Computed values

With RPBE on rescaled r²SCAN geometries, we obtain for a freestanding 1.35-nm-diameter nanowire oriented along the [110] direction of CoSi (cobalt monosilicide) (space group P213, cubic) (84 atoms per unit cell, composition Co42Si42, T = 300 K, transport along the wire axis) (remark: not checked against measurements) a G_ball of 1.93 G₀, an area-normalized ballistic conductance of 0.101 ×10¹⁵ S/m², a ratio of ballistic conductance per cross-sectional area to that of the bulk of 1.34, a fraction of bulk conductivity at the same constant scattering time of 0.649 and a majority-spin fraction of the ballistic conductance of 57 %. With RPBE on rescaled r²SCAN geometries, we obtain for a freestanding 0.96-nm-diameter nanowire oriented along the [100] direction of OsAl (space group Pm-3m, cubic) (16 atoms per unit cell, composition Al8Os8, T = 300 K, transport along the wire axis) (remark: not checked against measurements; partly reconstructed from the ideal cut) a G_ball of 11.1 G₀, an area-normalized ballistic conductance of 1.17 ×10¹⁵ S/m², a ratio of ballistic conductance per cross-sectional area to that of the bulk of 0.949 and a fraction of bulk conductivity at the same constant scattering time of 0.536.